DFT results

According to PET-OMAD-S (machine-learned potential), ZrRh2Pd (space group P4/mmm) has a c44 of 121.8 GPa, a Poisson's ratio (Hill) of 0.291, a polycrystalline longitudinal elastic wave velocity v_l of 5.480 km/s, a polycrystalline shear wave velocity of 2.976 km/s and a Debye temperature derived from elastic moduli of 400.3 K.
At the MACE-MPA-0 (machine-learned potential) level, TiPdCuGa (space group F-43m) shows a B_0 of 132 GPa.
At the DFT-HSE06 level, VCrW (space group Fmm2) shows an atomic volume of 13 Å³ per atom.
According to HSE06+D3(BJ), InGa3TeSeS2 (space group Cm) has a ΔH_f of -0.6 eV/atom.
According to DFT-PBEsol, rock-salt silver chloride (space group Fm-3m) (+0.8% uniaxial strain along [111]) has a low-frequency dielectric constant of 12. Experimentally, unstrained AgCl (Fm-3m) has a static permittivity of 12.3 (at 2 MHz).
At the N12 level, BaVN3 (space group Cmcm) (at 4 GPa) shows a mean density of states in a window of roughly ±0.2 eV centred on E_F of 0.245 states/eV per atom.
According to DFT-PBEsol, Cs3Au2I (space group P4/mmm) has a low-frequency dielectric constant of 9.
At the DFT-HSE06 level, LaYCu2S4 (space group P-3m1) (-0.75% biaxial strain in the (11-20) plane) shows a calculated band gap of 3.0 eV.